{"formula": "Ti interstitial in a-La2O3", "case": "Fermi level at mid-gap", "xc": "DD-PBE0 on r2SCAN geometries", "remark": "not checked against measurements; a learned potential made the glass; this method may prefer other sites", "minimum-energy charge state q [e]": 4}
{"formula": "amorphous Zr2Al2O7", "case": "one Ar atom", "xc": "transition-state theory on r2SCAN on r2SCAN+rVV10 geometries", "remark": "not checked against measurements; a learned potential made the glass; uncertain by an order of magnitude or more; a real film may be far more permeable; in some cells a lower path may be missing, or one of the path's saddles is unconfirmed, so the barrier may be too low", "log10 of the permeability coefficient in mol/(m·s·Pa) at infinite dilution and 25 °C, median over 5 simulation cells": -113.9, "log10 of the permeability coefficient in mol/(m·s·Pa) at infinite dilution and 200 °C, median over 5 simulation cells": -77.1, "log10 of the permeability coefficient in mol/(m·s·Pa) at infinite dilution and 400 °C, median over 5 simulation cells": -58.5}
{"formula": "manganese cluster containing 3 atoms, supported on titanium(0001)", "case": "lowest flat-lying form", "xc": "DFT-PBEsol", "remark": "the program warned about an electronic state; the slab's magnetism may be an artefact; its magnetic state differs between methods", "shortest Mn-Mn internuclear distance in the cluster [Å]": 2.54, "shortest distance to a surface Ti atom [Å]": 2.36, "total Hirshfeld spin moment of the cluster [μ_B]": 8.3, "adhesion energy relative to the free cluster frozen in its supported geometry (positive = bound) [eV]": 9.22}
{"formula": "adsorbate-free β-Si3N4(0001)", "case": "C atom (bonded to 3 H and Si; C-Si 1.85 Å; one of 5 alike) of intact adsorbed SiMe3(NHSiMe3), coverage 0.67 per nm²", "xc": "HSE06 ΔSCF on r2SCAN+rVV10 geometries", "remark": "its lab check passed, but had no case like this; the surface is metastable, as it has a lower form; at best metastable, as a reacted form is lower", "C 1s core ionization energy (relative to the vacuum level of the surface with no adsorbate, calibrated using one experimental peak) [eV]": 290.26}
{"formula": "isolated Al atom adsorbed on 1L-WSe2 at +1.5% biaxial strain", "xc": "rev-vdW-DF2", "remark": "the same calculation in r2SCAN+rVV10 missed its lab check on metal adatoms; the program warned about an electronic state", "adatom binding energy relative to the free atom (negative = bound) [eV]": -1.083}
{"formula": "α-Al2O3", "sg": "#167", "case": "Ga at the Al position neighboring Zr at the Al position, in its lowest form at each charge", "xc": "DD-r2SCAN", "remark": "not checked against measurements", "relaxation volume for q = +1, EF at the VBM [Å3]": 13.2, "relaxation volume ΔV_rel of the +1 charge state, Fermi energy at the conduction band edge [Å3]": 21.2, "biaxial strain coefficient of the formation energy ((001) plane, tensile strain positive) in charge state +1, Fermi energy at the valence-band maximum [meV/%]": -330, "formation energy change per unit tensile strain under [100] uniaxial stress, q = +1, EF at the valence band maximum [meV/%]": -116}
{"formula": "orthorhombic Hf0.5Zr0.5O2 between TiN(111) electrodes with 5.6 more O per nm²", "case": "added F atom (bonded to 6 Ti at 2.19 to 2.45 Å; 1.0 Å into the electrode from the electrode's outer plane that the polarization points towards) at F on N's site (1.0 Å into the electrode from the electrode's outer plane that the polarization points towards) in a stack", "xc": "PBEsol ΔSCF on r2SCAN geometries", "remark": "atoms' shifts narrowly missed their lab check; one small model of the interface; the oxide has a head-to-head domain wall", "F 1s BE (vs. EF, calibrated to one measured line) [eV]": 686.85}
{"formula": "elementary step Si2H6* → SiH3SiH2* + H* on NiSi(111) (Ni/Si termination, CO precoverage 8.6 nm⁻²)", "case": "1.16 nm² cell", "xc": "RPBE//rev-vdW-DF2", "remark": "not checked against measurements; the surface itself rearranges; the layer rearranges into a higher form than its reference, and a lower one may exist", "surface reaction energy ΔE, each adsorbate in its own cell [eV]": 0.28}
{"formula": "Si0.5Ge0.5(100), with OH on each dimer's Si and H on its Ge, on alternate sides of the row", "case": "O atom (bonded to Ru, and to Si of the surface; one of 2 alike) of intact adsorbed RuO4, coverage 0.82 per nm²", "xc": "r2SCAN ΔSCF on r2SCAN+rVV10 geometries", "remark": "not checked against measurements; one random arrangement of the alloy; at best metastable, as a reacted form is lower; a bond of the surface opens", "O 1s CLS in the initial-state approximation, relative to O bonded to Ru in isolated RuO4 molecules [eV]": -2.54}
{"formula": "a bilayer of SnSSe (Se-Sn-S from the bottom) on HfSe2 in AbC CbA stacking", "case": "sites lettered from the bottom, anions in capitals, strained to a common lattice", "xc": "rev-vdW-DF2", "remark": "not checked against measurements; sensitive to the choice of valence shells", "relative stacking energy (AbC AcB set to zero) [meV per unit cell]": 78.33, "interlayer distance between facing atomic planes [Å]": 3.660}
{"formula": "hexagonal MoC", "sg": "#187", "case": "F in an interstitial position, most stable site, F next to 3 Mo and 6 C", "xc": "DFT-r2SCAN", "shortest F-Mo interatomic distance [Å]": 1.90, "shortest F-C interatomic distance [Å]": 2.30, "distance from F to the nearest ideal Mo lattice site [Å]": 1.68}
{"formula": "monoclinic Al7BN8", "sg": "#8", "case": "Pt at the B position, an ordered alloy", "xc": "DFT-HSE06", "q_max (stable charge states) [e]": 2, "lowest thermodynamically stable charge state [e]": -3}